Calculated properties

When the gas-phase reaction cyclo[CH(CH3)CH2CH2CH2CH2CH2] → cyclo[CH(CH3)CH2CH2CH2CHCH] + H2 is calculated with ωB97M-V//PBE0-D3(BJ) (remark: not checked against measurements), the reaction enthalpy at 298 K is 125.6 kJ mol⁻¹.